Calculated properties

Si2TeS (Pm) | r2SCAN+rVV10 | volume 23.1 Å3/atom
Ho4 In1 Rh1 (No. 216) | r²SCAN | volume 25.8 Å3/atom
SiS (Cmc21) | r2SCAN+rVV10 | volume 22.1 Å3/atom
Nb6 O11 Sr3 (No. 164) | r2SCAN+rVV10 | volume 13.9 Å3/atom